DFT results

According to GGA-PBEsol, CsMg4Sb3 (space group P4/mmm) has a Debye temperature ΘD from the average sound velocity of 206.7 K.
At the GGA-PBEsol level, PdNiSi2 (space group Pmn2_1) shows a Debye temperature ΘD from the average sound velocity of 447.5 K.
At the GGA-PBEsol level, RbLi2ScAs2 (space group P-3m1) shows a Debye temperature ΘD from the average sound velocity of 301.3 K.
According to GGA-PBEsol, Cs3NaAuI2Cl (space group Pm) has a Debye temperature ΘD from the average sound velocity of 81.42 K.
According to GGA-PBEsol, ordered RbNa0.5Li0.5S (space group P-4m2) has a Debye temperature ΘD from the average sound velocity of 244.3 K.
According to GGA-PBEsol, AuBiOTe (space group Cmme) has a Debye temperature ΘD from the average sound velocity of 189.9 K.
According to PET-OMat-S (machine-learned potential), Sn4PbGeS2Te4 (space group Cm) has a Debye temperature ΘD from the average sound velocity of 165.1 K.
According to GGA-PBEsol, SrZrO2S (space group P4mm) has a Debye temperature ΘD from the average sound velocity of 380.2 K.
According to GGA-PBEsol, Zr2Pd2AlSb (space group I-42d) has a Debye temperature ΘD from the average sound velocity of 344.4 K.
According to HSE, MgBiS2Br (space group C2/m) has a Debye temperature ΘD from the average sound velocity of 243.6 K.
At the PET-OMat-S (machine-learned potential) level, ordered Y2Al0.5Ga0.5N3 (space group C2/m) shows a Debye temperature ΘD from the average sound velocity of 449.2 K.
At the DFT-LDA level, K2SnH6 (space group P-3m1) shows a Debye temperature ΘD from the average sound velocity of 339.9 K.
At the PET-OMAD-S (machine-learned potential) level, HgAlInSe4 (space group I-4) shows a Debye temperature ΘD from the average sound velocity of 188.1 K.
At the GGA-PBEsol level, Cu2InAlO4 (space group C2/m) shows a Debye temperature ΘD from the average sound velocity of 446.4 K.
At the MACE-MPA-0 (machine-learned potential) level, Al5N2SbP2 (space group Cm) shows a Debye temperature ΘD from the average sound velocity of 443.6 K.
According to GGA-PBEsol, NbAl (space group P63/mmc) has a Debye temperature ΘD from the average sound velocity of 422.1 K.
According to GGA-PBEsol, Mg2CdSnTe4 (space group P2/m) has a Debye temperature ΘD from the average sound velocity of 230.2 K.
At the GGA-PBEsol level, InAlTe3 (space group Cc) shows a Debye temperature ΘD from the average sound velocity of 168.7 K.
At the GGA-PBEsol level, Cu3NbS2Te2 (space group Cmm2) shows a Debye temperature ΘD from the average sound velocity of 254.6 K.
According to GGA-PBEsol, Ir2CuZn (space group P4mm) has a Debye temperature ΘD from the average sound velocity of 351.7 K.
At the GGA-PBEsol level, ordered MgS0.6Te0.4 (space group I-4m2) shows a Debye temperature ΘD from the average sound velocity of 240.7 K.
At the HSE level, Ti2WRh (space group P4/mmm) shows a Debye temperature ΘD from the average sound velocity of 376.8 K.
According to GGA-PBEsol, KCoSe2 (space group R3m) has a Debye temperature ΘD from the average sound velocity of 309.9 K.
At the HSE level, NaBeAs (space group P4/nmm) shows a Debye temperature ΘD from the average sound velocity of 399.7 K.
According to GGA-PBEsol, BaCa2Bi2 (space group P-3m1) has a Debye temperature ΘD from the average sound velocity of 168.2 K.
According to GGA-PBEsol, MoRuSi (space group I4mm) has a Debye temperature ΘD from the average sound velocity of 517.1 K.
According to GGA-PBEsol, GaAlSe3 (space group Cc) has a Debye temperature ΘD from the average sound velocity of 245.4 K.
At the r²SCAN level, tetragonal tin monophosphide shows a Debye temperature ΘD from the average sound velocity of 323.6 K.
At the GGA-PBEsol level, ordered Cd0.75Mg0.25S0.75Se0.25 (space group R3m) shows a Debye temperature ΘD from the average sound velocity of 223.3 K.
At the GGA-PBEsol level, Nb3VCN2 (space group Immm) shows a Debye temperature ΘD from the average sound velocity of 659.0 K.
According to r²SCAN, Y2C3N6 (space group C2/m) has a Debye temperature ΘD from the average sound velocity of 518.7 K.
At the PET-MAD-S 1.6 (machine-learned potential) level, Ba2PtI (space group P2_1/m) shows a Debye temperature ΘD from the average sound velocity of 132.7 K.